[CCSD(T)//PBE0-D3(BJ)] gas-phase reaction Ti(OMe)3(OEt) → Ti(OMe)2(OEt) + OMe (remark: not checked against measurements): bond dissociation energy at 298 K (as an enthalpy) = 398.7 kJ mol⁻¹
[PBE0-D3(BJ)] the gas-phase reaction Si(CH3)3(OC(CH3)(CHC(CH3)(O))) → Si(CH2)(CH3)(OC(CH3)(CHC(CH3)(O))) + CH4: imaginary-mode wavenumber at the first-order saddle point, sign dropped = 1402 cm-1, breaking C-H bond distance at the TS = 1.503 Å, breaking Si-C bond distance at the TS = 2.331 Å, C-H separation at the saddle point for the nascent bond = 1.373 Å
[r2SCAN] an extra Cl atom in amorphous Ta2N, in one cell, at the most stable site, with nearby atoms Ta 2.51, Ta 2.56, Ta 2.67, Ta 2.68, Ta 2.78, N 2.79 Å away (remark: a most stable site has a host atom moved to another place, and a lower one may have been missed; a learned potential made the glass): frequency of the lowest of three localized Cl vibrations with the host held fixed = 191 cm-1, second-highest of the three vibrational frequencies of Cl in the frozen host = 240 cm-1, wavenumber of the highest of three localised chlorine modes in a rigid host = 262 cm-1
[HISS] H at an interstitial site in amorphous In-Ga oxide (In:Ga = 1:5 at. ratio) (remark: a learned potential made the glass; not checked against measurements): σ over sites of the lowest single-hop barrier, proton hopping to another O, charge +1 = 0.40 eV
[HSE06 on r²SCAN geometries] amorphous 5:1:6 indium-gallium-zinc oxide, Zn atom (bonded to 4 O at 1.93 to 2.02 Å), defect-free, quenched sample 2 (remark: such values missed their lab check; a learned potential made the glass): nuclear quadrupole coupling constant C_Q of ⁶⁷Zn = 18.8 MHz
[PBEsol on HSE06 geometries] alpha-quartz silicon dioxide, complex formed by aluminum replacing silicon and arsenic replacing silicon, charge -1, spin 1/2, about C1 symmetry, nucleus: O with 1 Si at 1.61 Å and 1 As at 1.75 Å, 1.75 Å from the atom with the most spin (remark: this charge is never the stable one): ¹⁷O isotropic hyperfine coupling constant = -34.2 MHz, ¹⁷O dipolar hyperfine coupling T (A∥ = a_iso + 2T) = -7.85 MHz, C_Q(¹⁷O) = -7.15 MHz, ∫(ρ↑ − ρ↓) dV over the atom's Voronoi cell = 0.047 electrons
[ωB97M-V/C-PCM//B3LYP-D4] the aqueous reaction H2O + Ge(OH)3(OSiH3) → SiH3(OH) + Ge(OH)4, undissociated molecules at 1 mol/L in pure water, no explicit solvent (remark: checked against only a few measurements): Gibbs free energy change for the reaction at 25 °C = 1.9 kJ mol⁻¹
[DD-r²SCAN] alpha-aluminum oxide [R-3c, rhombohedral], copper replacing aluminum, in its lowest form at each charge (remark: not checked against measurements): defect relaxation volume for q = 0 = 1.8 Å³
[r²SCAN+rVV10 with HSE06 band edges] zinc-blende indium(III) arsenide [F-43m, cubic], germanium replacing indium, in the growth that favours it most, with chemical potentials relative to the elements of -0.04 eV for Ge and -0.66 eV for In (remark: not checked against measurements): defect formation energy ΔH_D,q (q = +1, E_F = E_V) = -0.15 eV, defect formation energy at mid-gap = 0.06 eV
[ωB97M-V without VV10//ωB97X-D3(BJ)] gaseous TiH2F, name: fluorodihydridotitanium (remark: an electronic state is unsure): μ_tot = 0.21 D
[PBE0-D3(BJ)] gas-phase reaction Pt(CH3)2(cod) → Pt(cyclo[CH2CH2CHCHCH2CHCHCH])(CH3) + CH4, cod: 1,5-cyclooctadiene (remark: a bond opens before this saddle, over an unknown barrier): imaginary-mode wavenumber at the first-order saddle point, sign dropped = 1065 cm-1, breaking C-H bond distance at the TS = 1.764 Å, breaking Pt-C bond distance at the TS = 2.143 Å, C-H separation at the saddle point for the nascent bond = 1.59 Å
[transition-state theory on rev-vdW-DF2//r²SCAN+rVV10] amorphous HfO2 with 6.7 OH/nm², reaction [C2H3O2]* + HfCl4 → Cl* + [C2H3O2]HfCl3* at a full inhibitor layer of acetic acid (bound by AcOH + OH* → C2H3O2* + H2O; 6.7 per nm²), less one molecule per cell,, 1.19 nm² cell, gas at 10 Pa (remark: not checked against measurements; an unconfirmed saddle; in the adsorbed product the ligand only bridges to the surface; one patch of a glass that a learned potential made; with estimated vibrations): log10 k_r (reverse reaction, k_r in s⁻¹) at 250 °C = 2.4